otherwise hydrogen-terminated Si(110) surface, reaction GeH3SiH3(g) → GeH2SiH3* + H* (dissociative adsorption) at two bonded surface atoms (bare Si and bare Si), slab area 1.25 nm² per cell / rev-vdW-DF2//r²SCAN+rVV10 (remark: r2SCAN+rVV10 missed its lab check on barriers) / activation barrier (from the adsorbed state): 0.38 eV / transition-state energy (relative to the separated reactants): -0.16 eV / reverse barrier: 2.22 eV / overall barrier (largest rise from any state to a later one): 0.38 eV